- Co replacing Ti at the (101) twin boundary in C54-phase TiSi2, substituting on the most open Ti site, one solute atom per 0.80 nm², with a the shortest axis and c the longest: r²SCAN (remark: not checked against measurements) segregation energy from substitutional solution in the TiSi2 bulk (negative when the solute is bound) -0.14 eV
- Ta substituting for Ti at the coherent interface of C54 TiSi2(001) with O-terminated α-quartz SiO2(0001), substituting on the most compressed Ti site, one solute atom per 0.59 nm², matched at 1:1 surface cells, rotated by 0.1°, SiO2 strained by -2.9% and -3.4%, with a the shortest axis and c the longest: r²SCAN (remark: not checked against measurements; an idealized interface, with no sites tried inside the SiO2) segregation energy from substitutional solution in the TiSi2 bulk (negative when the solute is bound) 0.92 eV
- As substituting for Si at the metastable form of the coincidence interface of C54 TiSi2(001) with N-terminated wurtzite AlN(000-1), replacing Si at a distance of 3.0 Å from the interface plane, one solute per 0.79 nm², 4:9 surface-cell ratio, relative rotation 0.1°, AlN under 2.5% and 1.9% strain, lattice constants a < b < c: r²SCAN (remark: not checked against measurements; an idealized interface, with no sites tried inside the AlN; the clean interface may be only metastable) segregation energy from substitutional solution in the TiSi2 bulk (negative when the solute is bound) -0.03 eV
- C54 TiSi2(001)/bcc Ta(110) coincidence interface with Sb at a substitutional Si site, substituting for Si 0.8 Å from the interface plane, one solute atom per 1.18 nm², matched at 6:15 surface cells, rotated by 10.7°, Ta strained by 1.6% and 0.2%, with a the shortest axis and c the longest: r²SCAN (remark: not checked against measurements; an idealized interface, with no sites tried inside the Ta) segregation energy from substitutional solution in the TiSi2 bulk (negative when the solute is bound) -0.23 eV
- Cl substituting for Si at the metastable form of the coincidence interface of C54 TiSi2(001) with N-terminated TiN(111), one solute atom per 1.38 nm², matched at 7:19 surface cells, rotated by 4.2°, TiN strained by -3.1% and -3.6%, with a the shortest axis and c the longest: r²SCAN (remark: not checked against measurements; an idealized interface, with no sites tried inside the TiN; the clean interface may be only metastable) energy of the solute at its most stable segregation site minus that on a substitutional site in bulk TiSi2 -1.39 eV
- Sb substituting for Si at the coincidence interface of C54 TiSi2(001) with Ta-terminated WC-type TaN(0001), substituting on the most open Si site, one solute atom per 1.38 nm², matched at 7:19 surface cells, rotated by 4.2°, TaN strained by -1.2% and -1.8%, with a the shortest axis and c the longest: r²SCAN (remark: not checked against measurements; an idealized interface, with no sites tried inside the TaN; the host has moments that may be an artifact) segregation energy from substitutional solution in the TiSi2 bulk (negative when the solute is bound) -0.23 eV